Calculated properties

Compound	Symmetry	System	Functional	Result
Li₅Si₂(0001) slab	R3̄m, #166	-	r2SCAN+rVV10	vacuum work function 2.35 eV
Ca7Mg10Al16Te40	R3	neutral Al vacancy	r2SCAN meta-GGA	change in total cell magnetization due to one vacancy 0.00 μB
OsReNb₃(112̄6) slab	R3̄m, #166	-	r2SCAN meta-GGA	E_surf 3.23 J/m²
GeSiO₄	C2, #5	-	r2SCAN meta-GGA	E_f -2.38 eV/atom
B₃₇N₃₅	Pm, #6	-	r2SCANh	E_f -1.29 eV/atom
half-Heusler PtMgSb	-	-	r2SCAN+rVV10	bulk modulus B 109 GPa
ZrZnK₂Se₃S	Cm, #8	-	r2SCAN meta-GGA	E_f -1.42 eV/atom
Ga₅Nb₆Ge₂Si₅	Pmma, #51	-	r2SCAN meta-GGA	crystal density 7.05 g/cm3; decomposition energy (negative if stable) 18 meV atom⁻¹; atomisation energy per atom 5.10 eV/atom; electronic density of states at the Fermi level N(E_F) 0.25 per eV per atom
Mo₃TaC₄	P6₃/mmc, #194	-	r2SCAN meta-GGA	volume per atom 10.5 Å3/atom
GaZnBa₂(101̄) slab	P2₁/m, #11	-	r2SCAN meta-GGA	non-dissociative NH₃ adsorption energy with the r2SCAN functional -0.55 eV
BaTe₂O₆	Cmcm, #63	-	HSE06 hybrid DFT	calculated bandgap 3.33 eV
OsRe₃ScHo(202̄3) slab	P6₃mc, #186	-	r2SCAN meta-GGA	E_surf 2.69 J/m²
MgB₂C	Cmcm, #63	-	r2SCAN meta-GGA	volume per atom 9.5 Å3/atom
Cs2LiAlAs2	Ibam	(010) surface	r2SCAN meta-GGA	E_surf 0.07 J/m²
GePBr	Pnma, #62	Si_P	the study of a defect (r2SCAN+rVV10, along one configuration coordinate)	RT width of the acceptor PL band 0.33 eV; Huang-Rhys factor of the defect 14.3
Li2Sc3Ti4N9	C2/m	-	HSE06 hybrid DFT	calculated direct band gap 1.92 eV; crystal density 4.34 g/cm3; decomposition energy (negative if stable) 42 meV atom⁻¹